PBEsol run on In2GaBi3 [C222], +1.6% biaxial strain in the (100) plane finished: lattice constant a = 6.764 Å, lattice constant b = 20.90 Å, lattice constant c = 4.848 Å, density = 8.976 g/cm³, mean distance to the nearest neighbour = 3.054 Å, shortest distance from In to its first shell of neighbours = 3.061 Å
SevenNet-l3i5 (machine-learned potential) run on CaCu2O2 [I4_1/amd, no. 141] finished: energy of formation = -1.40 eV/atom